Calculations on MgCp2 adsorbed on a free monolayer of WSe2 (not dissociated, surface concentration 0.66E14 cm-2) with r²SCAN+rVV10 yield a shortest nonbonded distance from C of the adsorbed species to Se of the substrate surface of 3.40 Å.